DFT results

- AlInPAs [No. 31], (100) face, 6.1 Å film: HSE06@PBE calculated electronic band gap 1.3 eV
- NiAu3 [P4/mmm], (110) surface, 10.2 Å film: HSE03 calculated electronic band gap 0.0 eV
- FeCrNb4B4 [No. 83]: GGA-PBEsol calculated electronic band gap 0.0 eV
- LiMgCdScTe4 [C2]: HSE calculated electronic band gap 2.7 eV
- Ga2Ni2Ca [No. 139], (100) face, 8.1 Å film: HSE calculated electronic band gap 0.0 eV
- TiV6Mo5, (010) film, about 13 Å thick ({110} on the underlying cubic axes), with W for the outermost V: HSE calculated electronic band gap 0.0 eV
- VFrTe2 [No. 15], (001) face, 8.5 Å film: HSE calculated electronic band gap 1.2 eV
- Zn4Pt4La3 [No. 71]: DFT-LDA calculated electronic band gap 0.0 eV
- Ga5Rh6Sc [No. 65], (010) face, 19.2 Å film: HISS calculated electronic band gap 0.0 eV
- Ga3Ag2Y2 [No. 12]: HSE calculated electronic band gap 0.0 eV
- SnRhIrLaP [No. 129], (100) face, 6.2 Å film: HSE calculated electronic band gap 0.0 eV
- AlCdY [No. 63]: r²SCAN calculated electronic band gap 0.0 eV
- CaMnF6 [C2/m], (010) surface, 11.4 Å film: DFT-LDA calculated electronic band gap 1.0 eV
- ReZrSe4 [No. 12]: HSE calculated electronic band gap 0.0 eV
- AuSn, slab cut parallel to the (110) plane, about 15 Å thick, with Al for the outermost Sn: HSE calculated electronic band gap 0.0 eV
- SnPb5Se4S2 [No. 10]: r²SCAN calculated electronic band gap 0.3 eV
- Al4AuPtBa2, slab cut parallel to the (010) plane, about 8 Å thick (on the ordered crystal's own axes), with Sn for the outermost Al: HSE calculated electronic band gap 0.0 eV
- Al2CuNi [No. 225], (110) face, 6.2 Å film: HSE calculated electronic band gap 0.0 eV
- SrPd5Bi2 [Immm]: GGA-PBEsol calculated electronic band gap 0.0 eV
- AlCu3Ti2 [No. 194], (10-10) face, 12.8 Å film: HSE calculated electronic band gap 0.0 eV
- K2SCl4Br2 [I4/m], (101) surface, 11.3 Å film: HSE calculated electronic band gap 2.8 eV
- AlAg2Te3 [No. 9], (010) face, 13.3 Å film: r2SCAN+SOC calculated electronic band gap 0.0 eV
- Al3ZnBa [No. 119], (100) face, 11.2 Å film: r²SCAN calculated electronic band gap 0.0 eV
- RuLaNAs [No. 129], (100) face, 4.0 Å film: GGA-PBEsol calculated electronic band gap 0.0 eV
- ZrMg2O4 [No. 12]: r²SCAN calculated electronic band gap 4.5 eV
- Al8Mo2Nb, slab cut parallel to the (100) plane, about 14 Å thick (on the ordered crystal's own axes), with Cu for the outermost Al: HSE calculated electronic band gap 0.0 eV
- Ga4PdRh2Y [No. 166]: HSE calculated electronic band gap 0.0 eV
- AuMgSb [No. 216], (110) face, 11.4 Å film: HSE calculated electronic band gap 0.0 eV
- ZrLu2O5 [No. 63], (001) face, 16.1 Å film: HSE calculated electronic band gap 4.5 eV
- SnTeS4 [No. 31], 2D slab, 4 layers: HSE06+D3(BJ) calculated electronic band gap 1.3 eV
- MgBa2F6 [No. 139], (100) face, 8.0 Å film: GGA-PBEsol calculated electronic band gap 6.0 eV
- Mo4Nb [No. 87]: r2SCAN-L calculated electronic band gap 0.0 eV